Computed values

(cyclopentadienyl)tris(dimethylamido)hafnium adsorbed on amorphous Si3N4 surface with 4.3 NH2 nm⁻² and 4.3 NH nm⁻² (simulation cell cross-section 1.16 nm²) was studied in r2SCAN+rVV10 (remark: a lower, reacted state exists; one patch of a glass that a learned potential made; the slab has a lower form), where its shift in the slab cell's dipole moment caused by adsorption (positive end towards vacuum counted as positive) equals 0.01 e Å and its zero-point vibrational energy correction to E_ads equals 0.05 eV. NH3 adsorbed on a full inhibitor layer of butanethiol (bound by BuSH → C4H9* + S* + ½ H2; 2.7 per nm²) on bare W(110) (1.48 nm² cell) was studied in r2SCAN+rVV10 (remark: includes a rearrangement of the surface), where its shift in the slab cell's dipole moment caused by adsorption (positive end towards vacuum counted as positive) equals 0.15 e Å, its Φ(with adsorbate) − Φ(without adsorbate) equals -0.19 eV, its zero-point vibrational energy correction to E_ads equals 0.17 eV and its harmonic-limit adsorption entropy at 250 °C, 1 bar equals -153 J/(mol K). Within r2SCAN+rVV10, H2O adsorbed on a full inhibitor layer of bis(dimethylamino)dimethylsilane (bound by SiMe2(NMe2)2 + H* → SiC4H12N* + C2H7N; 2.1 per nm²) on amorphous SiO2 with 4.1 OH/nm² (simulation cell cross-section 1.45 nm²) (remark: one patch of a glass that a learned potential made; the slab has a lower form) is found to have a shift in the slab cell's dipole moment caused by adsorption (positive end towards vacuum counted as positive) of 0.16 e Å, a zero-point vibrational energy correction to E_ads of 0.11 eV and a harmonic-limit adsorption entropy at 250 °C, 1 bar of -163 J/(mol K). 1,2-ethanedithiol adsorbed on amorphous HfO2 with 6.7 OH per nm² (1.19 nm² cell) was studied in r2SCAN+rVV10 (remark: one patch of a glass that a learned potential made), where its shift in the slab cell's dipole moment caused by adsorption (positive end towards vacuum counted as positive) equals -0.06 e Å, its zero-point vibrational energy correction to E_ads equals 0.05 eV and its harmonic-limit adsorption entropy at 250 °C, 1 bar equals -175 J/(mol K). Within r2SCAN+rVV10, pentakis(dimethylamido)tantalum adsorbed on bare Cu(111) (0.88 nm² cell) (remark: crowded by its periodic images) is found to have a shift in the slab cell's dipole moment caused by adsorption (positive end towards vacuum counted as positive) of 0.65 e Å, a Φ(with adsorbate) − Φ(without adsorbate) of -1.34 eV, a zero-point vibrational energy correction to E_ads of -0.07 eV and a harmonic-limit adsorption entropy at 250 °C, 1 bar of -200 J/(mol K).